DFT results

formula	symmetry	case	theory	density of states within about 0.2 eV of the Fermi energy [states/eV per atom]
tetragonal Nb8In(110) slab	I4/mmm, #139	13.9 Å slab	rMS-RPBEl	1.133